Calculated properties

crystal & symmetry & case & method & result \\
\hline
monoclinic LaY$_{2}$ScO$_{6}$ (010) surface & Cm & d$_{slab}$ = 7.4 Å & DFT (PBEsol) & surface energy 1.08 J/m² \\
orthorhombic FeAl$_{6}$ & Cmcm & As$_{\mathrm{Fe}}$ center, 1-in-4 replacement & MACE-MPA-0 (machine-learned potential) & substitution energy 2.67 eV \\
tetragonal Y$_{2}$ScZn (110) surface & P4mm & d$_{slab}$ = 12.1 Å & DFT (PBEsol) & calculated band gap 0.00 eV \\
monoclinic Pt$_{2}$Cu$_{5}$ (001) surface & C2/c & d$_{slab}$ = 6.8 Å & HSE06 hybrid DFT & work function 4.66 eV \\